Calculated properties

1. Mn2P2S7 (C2), at 300 K: r²SCAN upper cut-off frequency enclosing 50% of the integrated spectral thermal conductivity κ(ω) for 100 nm grains 40 1/cm, upper cut-off frequency enclosing 90% of the integrated spectral thermal conductivity κ(ω) for 100 nm grains 112 1/cm
2. tetragonal W7Ta (P4/mmm): r²SCAN (remark: without LO-TO splitting) highest-frequency Γ mode without LO–TO splitting 222 1/cm
3. trigonal RhSeF (P3m1), n-type conduction: r2SCAN + SOC (remark: The undoped crystal's own electrons and holes change the coefficient by 10 μV/K or more up to 10¹⁸ per cm³ at 900 K, and the second set's often at heavier doping and lower temperature too. Those values hang on the gap, and on giving electrons and holes the same relaxation time. r2SCAN usually makes a gap too narrow. HSE06 gives these bands a gap of 1.67 eV) thermopower at 600 K for a doping level of 1e+18 cm⁻³ -662 uV/K, thermopower at 600 K for a doping level of 1e+19 cm⁻³ -465 uV/K, thermopower at 600 K for a doping level of 1e+20 cm⁻³ -277 uV/K, thermopower at 600 K for a doping level of 1e+21 cm⁻³ -138 uV/K
4. zinc-blende MnTe: r2SCAN+rVV10 and PBEsol+U frequency of the highest polar LO mode 217 1/cm
5. cubic Si7C (P-43m): HSE06 + SOC intrinsic Seebeck coefficient at 300 K with DOS scattering -330 uV/K, intrinsic Seebeck coefficient at 600 K with DOS scattering -202 uV/K, intrinsic Seebeck coefficient at 900 K with DOS scattering -148 uV/K
6. double perovskite MoYSr2O6: r2SCAN+U upper limit of the phonon spectrum 779 1/cm, average phonon frequency 299 1/cm, ΘD from the first moment of the phonon DOS 574 K, largest phonon band gap 101 1/cm, zero-point energy 55.6 meV/atom, specific isochoric heat capacity cv at T = 298 K 0.448 J/(g K)
7. La3S4 (I-43d): r²SCAN E_form -2.47 eV/atom [experiment: formation enthalpy -401 kcal/mol (298 K)]
8. orthorhombic Al2CaSe2S2 (Cccm), 600 K: r²SCAN upper cut-off frequency enclosing 50% of the integrated spectral thermal conductivity κ(ω) for 100 nm grains 67 1/cm, upper cut-off frequency enclosing 90% of the integrated spectral thermal conductivity κ(ω) for 100 nm grains 400 1/cm
9. rhombohedral BiLiF6 (R-3), holes: r2SCAN + SOC (remark: The holes are so heavy that they may hop rather than move in bands, which the calculation assumes) thermopower at 300 K for a doping level of 1e+18 cm⁻³ 880 uV/K, thermopower at 300 K for a doping level of 1e+19 cm⁻³ 682 uV/K, thermopower at 300 K for a doping level of 1e+20 cm⁻³ 484 uV/K, thermopower at 300 K for a doping level of 1e+21 cm⁻³ 285 uV/K
10. monoclinic TiCuAgTe3 (C2/m): HSE06 + SOC intrinsic Seebeck coefficient at 300 K with DOS scattering 352 uV/K, intrinsic Seebeck coefficient at 600 K with DOS scattering 115 uV/K, intrinsic Seebeck coefficient at 900 K with DOS scattering 58 uV/K
11. tetragonal Co5V4Sb5 (I-4): r²SCAN V RMS displacement per axis at 298 K 0.065 Å, Co RMS displacement per axis at 298 K 0.065 Å, Sb RMS displacement per axis at 298 K 0.065 Å
12. cubic PtGeTe (P213): r²SCAN (remark: signs depend on the cell's orientation) piezoelectric coefficient d14 1.8 pC/N
13. zircon-type VScO4 (I41/amd), inner-shell 1s electrons of O atoms, reference: IrO2, in space group 136: r²SCAN core-level-to-VBM binding energy difference 527.89 eV, binding energy shift ΔEB -2.11 eV, core-level binding energy shift due to initial-state effects -3.35 eV, screening correction to the initial-state core-level shift 1.23 eV
14. monoclinic ordered Sn0.5Ge0.5PO4 (C2/m), n-type conduction: HSE06 + SOC thermopower at 900 K for a doping level of 1e+18 cm⁻³ -747 uV/K, thermopower at 900 K for a doping level of 1e+19 cm⁻³ -549 uV/K, thermopower at 900 K for a doping level of 1e+20 cm⁻³ -355 uV/K, thermopower at 900 K for a doping level of 1e+21 cm⁻³ -174 uV/K
15. cubic Zn4TeSe3 (P-43m): r2SCAN and r2SCAN+rVV10 high-frequency dielectric constant 6.81, ionic contribution to the dielectric constant 2.92, refractive index 2.61, birefringence Δn 0.000, sub-bandgap reflectance 0.199, electronic polarizability 30.0 Å³ per formula unit
16. orthorhombic SbO5As (P212121): HSE high-frequency dielectric constant 3.00, refractive index 1.73, birefringence Δn 0.048, sub-bandgap reflectance 0.072, electronic polarizability 9.53 Å³ per formula unit